Computed values

compound  space group  theory  result
Cs$_2$Ge$_3$Br$_8$  C2/m, No. 12  r2SCAN+rVV10  field gradient Vzz (Cs) -8.66 ×10²¹ V/m²; field gradient's asymmetry (Cs) 0.27; quadrupole coupling size (Cs) 0.718 MHz; highest NQR line (Cs) 0.153 MHz
AgNbO$_3$ (silver niobate)  R$\bar{3}$, No. 148  r²SCAN  field gradient Vzz (O) 2.00 ×10²¹ V/m²; field gradient's asymmetry (O) 0.80; quadrupole coupling size (O) 1.24 MHz; highest NQR line (O) 0.338 MHz
Sc$_4$CSe  C2/c, No. 15  r²SCAN  field gradient Vzz (C) -0.40 ×10²¹ V/m²; field gradient's asymmetry (C) 0.22; field gradient Vzz (Se) -2.71 ×10²¹ V/m²; field gradient's asymmetry (Se) 0.44
NaMnCl3  R-3  r2SCAN+U  field gradient Vzz (Na) 0.029 ×10²¹ V/m²; field gradient's asymmetry (Na) 0.00; quadrupole coupling size (Na) 0.074 MHz; highest NQR line (Na) 0.037 MHz; field gradient Vzz (Mn) 0.28 ×10²¹ V/m²; field gradient's asymmetry (Mn) 0.00